Computed values

With DFT (PBEsol), we obtain for TaNb2Si2 (P4/mbm) a vt (polycrystal) of 3.711 km s⁻¹ and a Debye temperature ΘD from the average sound velocity of 492.0 K.
With EAM (force field), we obtain for Co2AgNi6Cu6 (Fmm2) a vt (polycrystal) of 2.447 km s⁻¹ and a Debye temperature ΘD from the average sound velocity of 358.5 K.
Calculations on Al2Ga2NPAs2 (C2) with r2SCAN meta-GGA yield a vt (polycrystal) of 3.675 km s⁻¹ and a Debye temperature ΘD from the average sound velocity of 458.7 K.
Calculations on CrW5B8 (C2) with MACE-MPA-0 (machine-learned potential) yield a vt (polycrystal) of 3.724 km s⁻¹ and a Debye temperature ΘD from the average sound velocity of 584.6 K.
Calculations on Ba2SrMg3O6 (C2) with rigid-ion Morse (force field) yield a vt (polycrystal) of 2.394 km s⁻¹ and a Debye temperature ΘD from the average sound velocity of 312.8 K.
With MACE-MPA-0 (machine-learned potential), we obtain for Ba4MgCuGe4O14 (P-4) a vt (polycrystal) of 2.592 km s⁻¹ and a Debye temperature ΘD from the average sound velocity of 335.7 K.
With EAM (force field), we obtain for Ti2Pt2CoCu3 (Pm) a vt (polycrystal) of 1.804 km s⁻¹ and a Debye temperature ΘD from the average sound velocity of 254.7 K.
Calculations on Be4Sn4P4BiSb3 (P1) with MACE-MPA-0 (machine-learned potential) yield a vt (polycrystal) of 2.319 km s⁻¹ and a Debye temperature ΘD from the average sound velocity of 267.1 K.